First-principles data

Compound, Symmetry, Theory, Remark, Mixing enthalpy with respect to P4mm In₃AsP₂ and P4mm Ga₃AsP₂ [meV per atom]
InGa₂AsP₂, #99, PBE+D4, doubtful: it includes the strain energy of another functional's geometry, 26.71